L12 GaFe3 | WC (remark: without LO-TO splitting) | highest phonon wavenumber at q = 0 (without LO–TO splitting) 294 cm-1
ordered InP0.5As0.5 (P3m1, no. 156) | PET-MAD-S 1.6 (machine-learned potential) (remark: without LO-TO splitting) | highest phonon wavenumber at q = 0 (without LO–TO splitting) 319 cm-1
rock-salt titanium nitride (Fm-3m, no. 225) | PET-MAD-S 1.6 (machine-learned potential) (remark: without LO-TO splitting) | highest phonon wavenumber at q = 0 (without LO–TO splitting) 535 cm-1
TiGe (F-43m, no. 216) | DFT (PBEsol) (remark: without LO-TO splitting) | highest phonon wavenumber at q = 0 (without LO–TO splitting) 253 cm-1